Calculated properties

La4O4NF (P2/m) was studied in r²SCAN, where its volume equals 17.0 Å³ per atom.
CoBi3 (P2_1/c) was studied in r²SCAN, where its volume equals 27.9 Å³ per atom.
CsLa3Al2Si2Te2 (R-3m) was studied in r2SCAN+rVV10, where its volume equals 29.7 Å³ per atom.
Within HSEsol, HfZr3Sn4O12 (P1) is found to have a volume of 13.7 Å³ per atom.